compound, space group, method, result
InTa7, "Cmmm, orthorhombic", r2SCAN, Im ε_inter at ħω = 3 eV 15; Im ε_inter at ħω = 5 eV 14
Li3MnAl2O6, P-1, r2SCAN+U, width of the fully spin-polarized energy window below the VBM 0.61 eV; opposite-spin conduction band edge above the CBM 1.97 eV
C6H12CuN2O8, "Fdd2, orthorhombic", r2SCAN+rVV10, width of the fully spin-polarized energy window below the VBM 0.22 eV; opposite-spin conduction band edge above the CBM 2.39 eV
Ti4V2Mo, R-3m, r2SCAN, "abs. cross section per particle volume (small sphere in water, 400–700 nm) 14 μm²/μm³; abs. cross section per particle volume (small sphere in water, 700–1350 nm) 4.0 μm²/μm³"
Al2AgMgSc4, "R-3m, rhombohedral", r2SCAN, average QTAIM charge of Sc 1.34 e; average QTAIM charge of Mg 1.20 e; average QTAIM charge of Ag -1.63 e; average QTAIM charge of Al -2.46 e
AlCo2YC, "Cmcm, orthorhombic", r2SCAN, unscreened Drude plasma energy 3.20 eV; minimum unscreened ħω_p over polarizations 2.81 eV; lowest plasmon energy 16.82 eV; solar-weighted absorptance of an optically thick sample 47 %; visible light transmittance of a 10 nm film 25 %; width of the hyperbolic region 0.00 eV
Na2PbPuI8, P2/m, r2SCAN+U, "unsigned on-site spin magnetic moment (Pu, w/ SOC) 4.24 μB"
CrLiP2S6, "C2/c, monoclinic", r2SCAN+rVV10, incompressibility 26 GPa
PtGe2, "P-1, triclinic", r2SCAN, single-crystal elastic constant C11 173 GPa; single-crystal elastic constant C12 97.5 GPa; single-crystal elastic constant C13 79.1 GPa; single-crystal elastic constant C22 196 GPa; single-crystal elastic constant C23 68.9 GPa; single-crystal elastic constant C33 182 GPa
NbBiO4, "C2/c, monoclinic", r2SCAN shifted to the HSE06 gap, lowest photon energy with direct absorption coefficient α_dir ≥ 1 μm⁻¹ 3.81 eV; calculated absorption threshold measured from the band-gap energy 0.10 eV; lowest photon energy with direct absorption coefficient α_dir ≥ 10 μm⁻¹ 3.92 eV; absorption coefficient at 589 nm from direct transitions 0.00 per μm; ideal solar conversion efficiency of a 0.5 micron thick PV cell without phonon-assisted absorption 0.2 %
Sc3Ni3Zn8, Immm, r2SCAN, average QTAIM charge of Sc 1.57 e; average QTAIM charge of Ni -0.55 e; average QTAIM charge of Zn -0.38 e
Sn4GaPt3La2, "P-4m2, tetragonal", r2SCAN, NN Pt–Sn separation 2.60 Å; NN Ga–Sn separation 2.72 Å; NN La–Sn separation 3.48 Å
PaHTeS, "R3m, rhombohedral", r2SCAN+rVV10 shifted to the HSE06 gap, long-wavelength index of refraction 3.18; high-frequency dielectric constant 10.1; refractive index at 589 nm 4.49; optical anisotropy Δn in the long-wavelength limit 0.253; refractive-index anisotropy at 589 nm 0.545; lowest photon energy with direct absorption coefficient α_dir ≥ 1 μm⁻¹ 2.06 eV
IrBiI6, "C2, monoclinic", r2SCAN+rVV10, principal component of the electric field gradient at the bismuth site 10.3 ×10²¹ V/m²; (Vxx − Vyy)/Vzz at the Bi site 0.09; magnitude of the Bi quadrupole coupling constant 105 MHz; highest-frequency Bi NQR line 17.5 MHz
YScRuPt, P4mm, r2SCAN, Im ε_inter at ħω = 3 eV 11; Im ε_inter at ħω = 5 eV 10
GaHf2Si, "P21/m, monoclinic", r2SCAN, N(EF) including spin-orbit coupling 0.39 per eV per atom
ErCaCsCl6, "P312, trigonal", r2SCAN+rVV10, hole eff. mass (ab plane) 7.4 m₀; c-axis hole effective mass 10 m₀
C7H6N2O3, "P21/c, monoclinic", r2SCAN+rVV10, VB1–VB2 splitting 0.00 eV
Ru2MgSi2, "P4/mbm, tetragonal", r2SCAN, "mean ε2 over 800–2500 nm (interband only, no Drude term) 26"
NaAs4O6Br, Pnma, HSE06, calculated band-gap energy 4.3 eV
C9H9N3O6RbS2V, P-1, r2SCAN+rVV10, Rb 4p orbital occupancy per atom 6.0; occupied Rb 4p band center relative to the valence band maximum -9.33 eV; V 3d orbital occupancy per atom 3.1; occupied V 3d band center relative to the valence band maximum -3.38 eV; C 2p orbital occupancy per atom 2.6; occupied C 2p band center relative to the valence band maximum -5.32 eV
GaInRh, "Pnma, orthorhombic", r2SCAN, plasma energy ħω_p 4.75 eV; Fermi velocity vF (rms) 6.97 ×10⁵ m/s; product of resistivity and mean free path 15.8 ×10⁻¹⁶ Ω m²; minimum plasma frequency 3.79 eV; highest plasma frequency ωp in any direction 6.06 eV; resistivity–mean free path product along the best axis 10.2 ×10⁻¹⁶ Ω m²
CoFe2, "Cmmm, orthorhombic", r2SCAN, Fe 3d orbital occupancy per atom 6.7; barycentre of the filled part of the Fe 3d band referenced to the Fermi energy -2.74 eV; Co 3d orbital occupancy per atom 7.8; barycentre of the filled part of the Co 3d band referenced to the Fermi energy -2.64 eV
Mn2Cr(PO4)3, C2/c, r2SCAN+U, Js 0.17 T
C4H7N5O, P-1, r2SCAN+rVV10, average QTAIM charge of C 1.18 e; average QTAIM charge of H 0.31 e; average QTAIM charge of O -1.23 e; average QTAIM charge of N -1.13 e
InBiS3, "P21/m, monoclinic", r2SCAN+rVV10, modulus of elasticity in shear 22.2 GPa; E-modulus 56.5 GPa; Poisson's ratio 0.27; density ρ 5.61 g/cc; B 37.3 GPa; universal anisotropic index 1.1
CaCoPdGe2, I-4m2, r2SCAN, single-crystal elastic constant C11 161 GPa; single-crystal elastic constant C12 42.8 GPa; single-crystal elastic constant C13 68.5 GPa; single-crystal elastic constant C33 157 GPa; single-crystal elastic constant C44 51.0 GPa; single-crystal elastic constant C66 44.2 GPa
ZrMnFe, Pm, r2SCAN, NN Mn–Fe separation 2.45 Å; Mn–Mn nearest-neighbor distance 2.46 Å; Fe–Fe nearest-neighbor distance 2.51 Å; NN Zr–Fe separation 2.89 Å
MgPu2Ge2, "P4/mbm, tetragonal", r2SCAN, volume 23 A^3/atom
ErU2O2S3, I4/mmm, r2SCAN, O 2p orbital occupancy per atom 4.6; barycentre of the filled part of the O 2p band referenced to the Fermi energy -5.52 eV; S 3p orbital occupancy per atom 4.7; barycentre of the filled part of the S 3p band referenced to the Fermi energy -3.68 eV
Sb2O3, "Fd-3m, cubic", r2SCAN+rVV10, VB1–VB2 splitting 0.00 eV
La3IrPt, C2/m, r2SCAN, unscreened Drude plasma energy 2.54 eV; minimum unscreened ħω_p over polarizations 2.34 eV; lowest plasmon energy 11.08 eV; negative of the ratio of the real to the imaginary part of the permittivity at 633 nm 0.02; solar-weighted absorptance of an optically thick sample 48 %; visible light transmittance of a 10 nm film 41 %